hydroxylated (-111) face of monoclinic-phase ZrO2 bearing 4.5 bridging OH groups per square nanometer, surface Zr atom (bonded to 6 O; 1.4 Å below the adsorbate-free surface's top heavy atom) beside intact adsorbed SiMe3(NMe2), adsorbate coverage of 0.75 per nm² by PBEsol ΔSCF on r2SCAN+rVV10 geometries (remark: its lab check passed, but had no case like this; a bond of the surface opens; less sure for a transition metal in a compound) → core-level Zr 3d5/2 binding-energy shift (relative to the substrate's own line) 0.26 eV